With r²SCAN+rVV10, we obtain for LuCuO<sub>2</sub>(11-20) (space group R-3m) (t<sub>film</sub> = 3.4 Å) a γ<sub>surf</sub> of 1.13 J/m².
Calculations on Nb<sub>4</sub>AuSiC<sub>2</sub>(11-20) (space group P-6m2) (t<sub>film</sub> = 7.9 Å) with BEEF-vdW (remark: doubtful: it includes the strain energy of another functional's geometry) yield a γ<sub>surf</sub> of 2.34 J/m².